MnRh<sub>2</sub>NiAl<sub>4</sub> intermetallic (#65) | SevenNet-l3i5 (machine-learned potential) | enthalpy of formation -0.79 eV per atom
ScCd<sub>3</sub>C (scandium cadmium carbide) (#221) | GGA-PBE | enthalpy of formation 0.73 eV per atom
Rb<sub>4</sub>CoNi<sub>3</sub>F<sub>12</sub> (rubidium cobalt nickel fluoride) (#166) | PBE+U | enthalpy of formation -2.65 eV per atom
TaOS (#31) | SCAN (remark: doubtful: it includes the strain energy of another functional's geometry) | enthalpy of formation -1.75 eV per atom
MoRuSi (F-43m) | SevenNet-l3i5 (machine-learned potential) | enthalpy of formation -0.29 eV per atom
Ge<sub>2</sub>VSbTe<sub>5</sub> (#156) | r²SCAN (remark: doubtful: it includes the strain energy of another functional's geometry) | enthalpy of formation -0.15 eV per atom
AgKBr<sub>2</sub> (silver potassium bromide) (#123) | PBE+D3(BJ) | enthalpy of formation -1.11 eV per atom
BiS<sub>3</sub> (bismuth sulfide) (#160) | MACE-MPA-0 (machine-learned potential) | enthalpy of formation 0.19 eV per atom
Ni<sub>3</sub>Os intermetallic (#139) | SevenNet-l3i5 (machine-learned potential) | enthalpy of formation 0.10 eV per atom
RuTiCN (#156) | PBE+SOC (remark: doubtful: it includes the strain energy of another functional's geometry) | enthalpy of formation -0.37 eV per atom
YGaAl<sub>2</sub>O<sub>6</sub> (yttrium gallium aluminum oxide) (#155), R3 ordering, 25% unlike pairs | GGA-PBEsol (remark: doubtful: it includes the strain energy of another functional's geometry) | enthalpy of formation -2.77 eV per atom
In<sub>2</sub>NAs (#8) | GGA-PBEsol | enthalpy of formation 0.06 eV per atom